Computed values

| formula | system | method | remark | result |
|---|---|---|---|---|
| Ge monovacancy in the vicinity of the Si$_{0.5}$Ge$_{0.5}$(001)/SiO$_{2}$ interface with Si$_{0.5}$Ge$_{0.5}$ epitaxially strained to Si | d$_{int}$ = 4.9 Å in Si$_{0.5}$Ge$_{0.5}$ (interface #1), 1NN shell: 2 Ge, 2 Si | HSE06 | one site in one model; one charge is only metastable; this method missed its lab check | vertical CTL from q = +1 to q = 0 with respect to the Si$_{0.5}$Ge$_{0.5}$ VBM -0.10 eV; relaxation energy after the vertical transition from charge +1 to 0 0.29 eV; configuration coordinate displacement ΔQ for the +1/0 transition 7.6 amu^½ Å |
| V_Si near the interface of HfO$_{2}$/SiO$_{2}$ on Si$_{0.5}$Ge$_{0.5}$(001) strained to Si | d = 7.4 Å from interface 1 on the Si$_{0.5}$Ge$_{0.5}$ side, upper Si$_{0.5}$Ge$_{0.5}$ (001) face contacting SiO$_{2}$, 4×Si coordination | HSE06 | one site in one model; a metastable level; a nearby site is lower; a lower state of another sort isn't counted; not converged with the cell's size; this method missed its lab check | vertical CTL from q = 0 to q = -1 with respect to the Si$_{0.5}$Ge$_{0.5}$ VBM 0.31 eV; relaxation energy after the vertical transition from charge 0 to -1 0.18 eV; vertical CTL from q = -1 to q = 0 with respect to the Si$_{0.5}$Ge$_{0.5}$ VBM -0.06 eV; relaxation energy after the vertical transition from charge -1 to 0 0.18 eV; configuration coordinate displacement ΔQ for the 0/-1 transition 2.8 amu^½ Å |